Calculations on [CuF(OH)(H2O)3] (solvent: water) (square pyramidal, doublet) with B3LYP-D4/C-PCM with no outer waters yield a bond length from Cu to F of 1.891 Å, a bond length from Cu to hydroxide of 1.888 Å, a shortest bond length from Cu to water of 2.096 Å and a longest bond length from Cu to water of 2.348 Å.